Calculated properties

When the point defect Al_Ta⁰ in double perovskite Sr₂AlTaO₆ (40-atom cell) is calculated with DFT (PBEsol) (remark: doubtful: the moment doesn't fit the electron count, so bands are partly filled on this k-mesh), the calculated largest energy gap near the Fermi level is 3.502 eV and the calculated energy of the lowest unoccupied state relative to the highest occupied state is 0.000 eV.
We ran PET-OMat-S (machine-learned potential) on the (001) surface of rock-salt YSb [Fm-3m] (18.3 Å film) and found that its surface formation energy is 0.52 J/m2.
We ran DFT (PBE) on the point defect V_In⁰ in InGaAl₂O₆ [R3] (40-atom cell) and found that its total spin magnetic moment of the cell is 2.999 μB and its highest spin moment of any atom is 0.439 μB.
When the point defect V_N⁰ (next to 3 Hf and 2 Mo) in HfMoN₂ [P6̄m2] (32-atom cell, from the pure elements) is calculated with PET-OMAD-S (machine-learned potential), the E_f is 2.32 eV.
When the (11-20) surface of In3Al2P5 [R3m] (8.2 Å film) is calculated with PET-OMAD-S (machine-learned potential), the surface formation energy is 0.77 J/m2.
When ScCu2N2Cl [P-6m2] is calculated with DFT (r2SCAN), the electronic density of states near the Fermi level (within about 0.2 eV) is 0.913 states/eV per atom.
We ran DFT (PBEsol) on the (100) surface of HfPtSi2 [Pmn21] (8.2 Å film) (remark: doubtful: it includes the strain energy of another functional's geometry) and found that its surface formation energy is 1.37 J/m2.
When SnGeSi₂O₈ [Immm] is calculated with mBJ, the calculated largest energy gap near the Fermi level is 4.116 eV and the calculated energy of the lowest unoccupied state relative to the highest occupied state is 4.116 eV.
We ran HSE06@PBE on the point defect V_O⁰ (next to 3 Mg and 3 Zn) in MgZnO₂ [C2/m] (32-atom cell) and found that its calculated largest energy gap near the Fermi level is 3.046 eV and its calculated energy of the lowest unoccupied state relative to the highest occupied state is 3.046 eV. In the lab, Mg0.5Zn0.5O (alloy) shows a band gap of 4.5 eV (film, metastable solid solution).
When InGa2As3 [Cm] is calculated with DFT (LDA), the calculated bandgap is 0.00 eV.
We ran revPBE+D3(BJ) on a neutral As-on-Al antisite (next to 2 As and 2 P) in Al4PAs3 [Pmm2] (32-atom cell, from the pure elements) (remark: doubtful: it includes the strain energy of another functional's geometry) and found that its E_f is 2.33 eV.
We ran PBE+D3 on Cs₄SnPbCl₁₂ [P4/mmm] (remark: doubtful: it includes the strain energy of another functional's geometry) and found that its mixing energy relative to Cs₂PbCl₆ and Cs₂SnCl₆ in the Fm3̄m structure is 0.008 meV/atom.
When SnHfO₃ [R3̄] is calculated with r2SCAN+rVV10, the length of lattice vector a is 5.365 Å, the c-axis lattice parameter is 20.28 Å, the calculated density is 6.803 g/cm^3, the average nearest-neighbor distance ⟨dNN⟩ is 2.086 Å and the average layer-to-layer distance is 6.761 Å.
When the Pb₄SnSeTe₄(112̄0) surface [R3m] (9.1 Å film) is calculated with DFT (PBE), the E_vac − E_CBM is 3.84 eV.
When the In₂AlN₃(010) surface [Imm2] (20.3 Å film) is calculated with DFT (PBE), the E_vac − E_CBM is 4.52 eV.
When the ThCu₂(112̄0) surface [P6/mmm] (10.8 Å film) is calculated with DFT (PBEsol), the work function Φ is 3.78 eV.